Computed values

MACE-MPA-0 (machine-learned potential) gives trigonal AlPbSb [P-3m1, no. 164] (remark: doubtful: it relaxed to a cell whose proportions differ from the given one's by over 8%) a Voigt–Reuss–Hill shear modulus of 8.49 GPa, an E_VRH of 23.84 GPa, a c11 of 57.27 GPa, a c12 of 31.67 GPa, a c13 of 35.25 GPa and a c33 of 53.13 GPa.
WC gives rhombohedral Zr2VAl3 [R-3m, no. 166] (ferromagnetically ordered) a N(E) within ~0.4 eV of EF of 0.906 states/eV per atom, a spin polarization near the Fermi level of -0.45 % and a highest spin moment of any atom of 0.135 Bohr magnetons.
PBEsol predicts that trigonal RuCo6Ag3 [P3m1, no. 156] (remark: without LO-TO splitting) has an ω_max(Γ) of 305 cm-1.
HSE06 predicts that tetragonal CdHg2ZnTe4 [I-4, no. 82] has a theoretical band gap of 0.81 eV.
r²SCAN gives cubic TaCo2 [Fd-3m, no. 227] (biaxially strained by -1.5% in the (001) plane) a net magnetization of 1.04 Bohr magnetons per atom.
PBE0-1/3 predicts that Zr4Pt4SnGeSi2 [Pm] (+1.2% uniaxial strain along [001]) has a theoretical lowest direct band-gap energy E_dir of 2.544 eV.
r2SCAN+rVV10 predicts that orthorhombic PbSiC2 [Pmm2, no. 25] (at 1.5 GPa) has a volume of 15.2 Å³/atom.
r²SCAN gives monoclinic Ti2Hf2O7 [C2/m, no. 12] a Ti-site bond length averaged over the 6 nearest neighbours of 2.117 angstrom.